Task: estimate the r2SCAN result for Y10Ga3Bi3 (P-62m, no. 189).
Answer: electronic density of states N(E_F) with SO coupling 0.47 per eV per atom